[GGA-PBEsol] AlN in the flat-layer P6_3/mmc-type hexagonal structure (planarity imposed), with Mg on 16.7% and Hf on 16.7% of cation sites, clamped to the wurtzite phase's (0001) plane at +1% biaxial strain, one quasi-random Al32Mg8Hf8N48 cell (remark: not checked against measurements): relative energy with respect to the wurtzite film = 161.2 meV per formula unit
[LDA] cadmium-doped ZnO, hexagonal BN-like polymorph with planarity enforced, 8.33% cation-site doping, clamped to the wurtzite phase's (0001) plane at +1% biaxial strain, one quasi-random Zn44Cd4O48 cell (remark: not checked against measurements): relative energy with respect to the wurtzite film = 209.5 meV per formula unit
[LDA] layered hexagonal (held flat) AlN with Mg on 8.33% of the cation sites and Si on 8.33% of the cation sites, clamped to the wurtzite phase's (0001) plane at -2% biaxial strain, one quasi-random Al40Mg4Si4N48 cell (remark: not checked against measurements): relative energy with respect to the wurtzite film = 553.9 meV per formula unit
[HSE06 on r2SCAN+rVV10 geometries] AlN in the flat-layer P6_3/mmc-type hexagonal structure (planarity imposed), with Zn on 16.7% and Hf on 16.7% of cation sites, clamped to the wurtzite phase's (0001) plane at -2% biaxial strain, one quasi-random Al32Zn8Hf8N48 cell (remark: not checked against measurements): relative energy with respect to the wurtzite film = 457.7 meV per formula unit
[GGA-PBEsol] layered hexagonal (held flat) GaN with Ca on 8.33% of the cation sites and Ti on 8.33% of the cation sites, clamped to the wurtzite phase's (0001) plane at -2% biaxial strain, one quasi-random Ga40Ca4Ti4N48 cell (remark: not checked against measurements): relative energy with respect to the wurtzite film = 534.7 meV per formula unit
[r²SCAN] GaN in the flat-layer P6_3/mmc-type hexagonal structure (planarity imposed), with Mg on 16.7% and Si on 16.7% of cation sites, clamped to the wurtzite phase's (0001) plane at 0% biaxial strain, one quasi-random Ga32Mg8Si8N48 cell (remark: not checked against measurements): relative energy with respect to the wurtzite film = 522.5 meV per formula unit
[GGA-PBEsol] layered hexagonal (held flat) ZnO with Be on 25% of the cation sites, clamped to the wurtzite phase's (0001) plane at -1% biaxial strain, one quasi-random Zn36Be12O48 cell (remark: not checked against measurements): relative energy with respect to the wurtzite film = 256.9 meV per formula unit
[HSE06 on r2SCAN+rVV10 geometries] yttrium-doped Al0.67Sc0.33N, hexagonal BN-like polymorph with planarity enforced, 16.7% cation-site doping, clamped to the wurtzite phase's (0001) plane at -2% biaxial strain, one quasi-random Al24Sc16Y8N48 cell (remark: not checked against measurements): relative energy with respect to the wurtzite film = 280.2 meV per formula unit
[GGA-PBEsol] GaN in the flat-layer P6_3/mmc-type hexagonal structure (planarity imposed), with Mg on 8.33% and Zr on 8.33% of cation sites, clamped to the wurtzite phase's (0001) plane at -2% biaxial strain, one quasi-random Ga40Mg4Zr4N48 cell (remark: not checked against measurements): relative energy with respect to the wurtzite film = 516.3 meV per formula unit
[r2SCAN+rVV10] layered hexagonal (held flat) GaN with Lu on 33.3% of the cation sites, clamped to the wurtzite phase's (0001) plane at 0% biaxial strain, one quasi-random Ga32Lu16N48 cell (remark: not checked against measurements): relative energy with respect to the wurtzite film = 342.5 meV per formula unit
[LDA] indium-doped GaN, hexagonal BN-like polymorph with planarity enforced, 16.7% cation-site doping, clamped to the wurtzite phase's (0001) plane at -1% biaxial strain, one quasi-random Ga40In8N48 cell (remark: not checked against measurements): relative energy with respect to the wurtzite film = 603.8 meV per formula unit
[r2SCAN+rVV10] GaN in the flat-layer P6_3/mmc-type hexagonal structure (planarity imposed), with Ca on 8.33% and Zr on 8.33% of cation sites, clamped to the wurtzite phase's (0001) plane at 0% biaxial strain, one quasi-random Ga40Ca4Zr4N48 cell (remark: not checked against measurements): relative energy with respect to the wurtzite film = 435.0 meV per formula unit
[LDA] AlN in the flat-layer P6_3/mmc-type hexagonal structure (planarity imposed), with Zn on 8.33% and Hf on 8.33% of cation sites, clamped to the wurtzite phase's (0001) plane at -1% biaxial strain, one quasi-random Al40Zn4Hf4N48 cell (remark: not checked against measurements): relative energy with respect to the wurtzite film = 404.3 meV per formula unit
[HSE06 on r2SCAN+rVV10 geometries] layered hexagonal (held flat) AlN with Zn on 8.33% of the cation sites and Zr on 8.33% of the cation sites, clamped to the wurtzite phase's (0001) plane at +2% biaxial strain, one quasi-random Al40Zn4Zr4N48 cell (remark: not checked against measurements): relative energy with respect to the wurtzite film = 227.6 meV per formula unit
[HSE06 on r2SCAN+rVV10 geometries] GaN in the flat-layer P6_3/mmc-type hexagonal structure (planarity imposed), with Ca on 16.7% and Zr on 16.7% of cation sites, clamped to the wurtzite phase's (0001) plane at 0% biaxial strain, one quasi-random Ga32Ca8Zr8N48 cell (remark: not checked against measurements): relative energy with respect to the wurtzite film = 331.8 meV per formula unit
[r²SCAN] AlN in the flat-layer P6_3/mmc-type hexagonal structure (planarity imposed), with Mg on 8.33% and Hf on 8.33% of cation sites, clamped to the wurtzite phase's (0001) plane at +2% biaxial strain, one quasi-random Al40Mg4Hf4N48 cell (remark: not checked against measurements): relative energy with respect to the wurtzite film = 199.4 meV per formula unit